Compound & Symmetry & Method & Sommerfeld coefficient with SOC [mJ/(mol K²)] \\
\hline
TiTa3 & R3m, #160 & PBEsol with the coupling to phonons, with spin-orbit coupling & 25.21 \\
TiAl3-type TaPt3 & - & PBEsol with the coupling to phonons, with spin-orbit coupling & 4.45 \\